First-principles data

ωB97X-D3(BJ) gives gaseous InH2(iPr)⁻ (doublet, anion of: dihydrido(isopropyl)indium) a centre-to-ligand In–H distance of 1.795 Å, a centre-to-ligand In–C distance of 2.233 Å, a C–In–H valence angle of 109 ° and a H–In–H angle of 111 °. r2SCAN+rVV10 predicts that wz-AlN with B on 16.7% of all cation sites, added plane by plane to adjacent (0001) layers (Al40B8N48 supercell, cell shape and volume relaxed to zero stress) has an effective number of nearest neighbors of Al of 4.0, an average bond length of Al of 1.882 Å, an effective number of nearest neighbors of B of 3.0, an average bond length of B of 1.513 Å, an effective number of nearest neighbors of N of 3.3 and an average bond length of N of 1.769 Å. r2SCAN on r2SCAN+rVV10 geometries gives a Cl atom (in ClMoO2; bonded to Mo) of reacted MoO2Cl2 (split into ClMoO2 (on Ge and Si) and Cl (on Si)) on uncovered (100) face of Si0.5Ge0.5, reconstructed into asymmetric dimers with primitive (2×2) periodicity (areal coverage of 0.82 per square nanometer) (remark: one random arrangement of the alloy; other products may be lower) a net Bader charge of the chlorine atom in the ground state of -0.47 e. r²SCAN gives H_i in a-InGaZnO4 (charge +1, hydroxyl O bonded to Zn at 1.95 Å and In at 2.11 and 2.41 Å, next O at 1.81 Å from H) (remark: a learned potential made the glass; this method's wavenumbers just missed their lab check) a harmonic O-H stretching frequency of 3452 cm-1, an O-H bond length of 0.979 Å and a Bader net charge on hydrogen of 0.60 e.